Simulation summary

Q: What does DFT-PBEsol give for the (110) face of thortveitite-type Co2As2O7 (14.9 Å thick film)?
A: The net spin moment is 0.55 Bohr magnetons per atom.

Task: estimate the DFT-r2SCAN result for the (11-20) face of RbMnVCl6 in P312, No. 149 (12.6 Å thick film).
Answer: net spin moment 0.78 Bohr magnetons per atom

Task: estimate the DFT-HSE06 result for the (11-20) surface of Co4Pd in R-3m (5.1 Å film) (remark: doubtful: the cells may be in different spin or electronic states, so their differences needn't come from the stated change).
Answer: net spin moment 1.69 Bohr magnetons per atom

Q: What does BEEF-vdW give for Mn2Fe2Pd3Ni in F222, No. 22?
A: The net spin moment is 1.87 Bohr magnetons per atom.